First-principles data

Formula & Symmetry & Theory & Energy width ΔE of the hyperbolic window [eV] & Average imaginary part of the interband relative permittivity (800–2500 nm) \\
\hline
Mg$_4$Cu$_2$Ga$_3$ & C2/m & r2SCAN meta-GGA & 0.00 & 49 \\
KAu$_4$In$_2$ & I4/mcm & r2SCAN meta-GGA & 0.00 & 30 \\
Mg3Ni & P42/mnm & r2SCAN meta-GGA & 0.00 & 36 \\
YAg$_8$ & I4/mmm & r2SCAN meta-GGA & 0.00 & 47 \\
Co$_3$Zn$_4$ & I4/mmm & r2SCAN meta-GGA & 0.00 & 33 \\
SrAu3Sn & I4mm & r2SCAN meta-GGA & 0.00 & 35 \\
BaAg$_2$Al$_3$ & P6/mmm & r2SCAN meta-GGA & 0.00 & 28 \\
Hf$_2$TaPd & P4/mmm & r2SCAN meta-GGA & 0.00 & 44 \\
SrNiBi$_2$ & C2/m & r²SCAN+rVV10 & 0.00 & 23 \\
YMg$_3$Zn$_8$ & P3m1 & r2SCAN meta-GGA & 0.00 & 65 \\
Sr$_2$Pd$_2$Cu$_{15}$ & R-3m & r2SCAN meta-GGA & 0.00 & 35 \\
Cu$_2$NiGe & I4/mmm & r2SCAN meta-GGA & 0.00 & 22 \\
Ca2NiPd3Ge4 & P-4m2 & r2SCAN meta-GGA & 0.00 & 38 \\
La$_8$In & C2/m & r2SCAN meta-GGA & 0.00 & 58 \\
YNi$_5$P$_2$ & Immm & r2SCAN meta-GGA & 0.00 & 35 \\
V$_2$Rh$_9$Ir & P4/mmm & r2SCAN meta-GGA & 0.00 & 97 \\